Calculated properties

When the (001) surface of SrCuMnTe3 [P21/m] (9.0 Å film) is calculated with MACE-MPA-0 (machine-learned potential), the specific surface energy is 0.18 J m⁻².